First-principles data

WC run on Pd1 Ru3 Si3 Zr2 (Amm2, orthorhombic) finished: density of states within about 0.2 eV of the Fermi energy = 0.682 states/eV per atom
r2SCAN+D3(BJ) run on MgTi2Cu3 (P4/mmm) finished: density of states within about 0.2 eV of the Fermi energy = 0.578 states/eV per atom, DOS spin polarization near E_F = 1.08 %, max. atomic spin moment m_s = 0.622 μ_B
HSE03 run on Al3 Ga1 Gd1 (I4mm, tetragonal) finished: density of states within about 0.2 eV of the Fermi energy = 0.434 states/eV per atom, DOS spin polarization near E_F = 2.80 %, max. atomic spin moment m_s = 7.185 μ_B
LAK run on Cd1 N2 W1 (P63/mmc, hexagonal) finished: density of states within about 0.2 eV of the Fermi energy = 0.106 states/eV per atom